Computed values

crystal & space group & theory & modulus of rigidity (G) [GPa] & Young's modulus E [GPa] \\
\hline
monoclinic Zr2Nb2C3 & C2/m, no. 12 & r2SCAN meta-GGA & 140 & 343 \\